Calculated properties

Crystal, Space group, Method, V/N [A^3/atom]
B2 AlCo, -, DFT (PBEsol), 11.2
CGe4Si, "Cm, #8", AM05, 19.1
SrCaTiSnO6, I-4, MACE-MPA-0 (machine-learned potential), 12.6
MoN2Ta, "P-3m1, #164", PET-MAD-S 1.6 (machine-learned potential), 10.4
GeMoSi, "I4mm, #107", r2SCAN+SOC, 14.2
O4SSe3Th4, "I4mm, #107", DFT (PBEsol), 18.3
CuNi2Ru2, "C2/m, #12", PET-OMat-S (machine-learned potential), 12.3
La2Bi, I4/mmm, AM05, 33.5